Computed values

HSEsol gives Li3AsSe3 (space group R3m) a volume of 21.1 Å³/atom.